Calculated properties

HSE12s gives ScPt₂Zn [I4/mmm, No. 139] a DOS near EF (about ±0.2 eV) of 0.239 states/eV per atom and a Fermi velocity averaged over the Fermi surface of 9.057 10⁵ m/s.
PBEsol gives Ni₂CuIn [P4/mmm, No. 123] (in the unit cell of Pd₂CuIn) a DOS near EF (about ±0.2 eV) of 0.430 states/eV per atom, a Fermi velocity averaged over the Fermi surface of 3.617 10⁵ m/s, a largest local spin magnetic moment μ_spin of 0.000 μ_B, a Drude ħω_p (rms average over x, y and z) of 3.870 eV, a Drude plasma frequency for light polarized in the basal plane of 3.329 eV and a Drude plasma energy ħω_p along the c axis of 4.770 eV.